SCAN predicts that BiPbSbB₂O₇ (space group R3) has a m_h* (harmonic average over directions) of 0.650 mₑ.